Computed values

r2SCAN meta-GGA gives Ba6In2P (#14) a theoretical VBM–CBM gap of 0.0 eV.
HSE06 hybrid DFT predicts that RhI2Cl (#12) has a theoretical VBM–CBM gap of 1.8 eV.
HSE06 hybrid DFT predicts that Sr2LaCu3O6 (#123) has a theoretical VBM–CBM gap of 2.4 eV.
HSE06 hybrid DFT predicts that Na2TlHgCl6 (#146) has a theoretical VBM–CBM gap of 0.3 eV.
r2SCAN meta-GGA gives VPd15Zn4 (P4/mmm) a theoretical VBM–CBM gap of 0.0 eV.
r2SCAN meta-GGA gives Ni4InSe8 (F-43m) a theoretical VBM–CBM gap of 0.0 eV.
HSE06 hybrid DFT gives Pd4Te3Se2 (#12) a theoretical VBM–CBM gap of 0.0 eV.
r2SCAN meta-GGA predicts that Ti5Cu2Ga5 (#12) has a theoretical VBM–CBM gap of 0.0 eV.
HSE06 hybrid DFT predicts that CdMn5Cl12 (#12) has a theoretical VBM–CBM gap of 4.7 eV.
r2SCAN+U predicts that CaSc2VO6 (#1) has a theoretical VBM–CBM gap of 1.4 eV.
HSE06 hybrid DFT gives PtTeCl (#131) a theoretical VBM–CBM gap of 0.0 eV.
HSE06 hybrid DFT predicts that K3TiS3 (#12) has a theoretical VBM–CBM gap of 1.6 eV.
r2SCAN+rVV10 predicts that KLiRhCl6 (#149) has a theoretical VBM–CBM gap of 0.0 eV.
HSE06 hybrid DFT predicts that KPrGeS4 (#4) (remark: 4f levels left out) has a theoretical VBM–CBM gap of 3.3 eV.
r2SCAN+rVV10 gives TlPbI2Br (Cmcm) a theoretical VBM–CBM gap of 2.6 eV.
r2SCAN meta-GGA gives W2Ni5Ir2 (#2) a theoretical VBM–CBM gap of 0.0 eV.